Al on Hf's site in a stack of monoclinic HfO2(010) between TiN(001) electrodes, 10.7 Å from the electrode's outer plane at interface 1, in the monoclinic HfO2, at a site bonded to 7 O, 9.4×10¹³ per cm² / r2SCAN meta-GGA (remark: one site in one model; not checked against measurements) / defect formation energy, Fermi level at that of the electrode, fcc Al and hcp Hf references: 1.64 eV